compound, symmetry, system, functional, strain normal to the (001) plane [%]
ZrTiO4, I-4m2, -1% biaxial strain in the (001) plane, DFT (LDA), 1.428
ordered MgS0.5Se0.5, #115, +3.6% biaxial strain in the (001) plane, DFT-PBE, -5.384
Cu3SbSe4, #121, +3% biaxial strain in the (001) plane, DFT-PBEsol, -4.219
Mo5Ge3, #140, +1.6% biaxial strain in the (001) plane, DFT-PBE, -1.183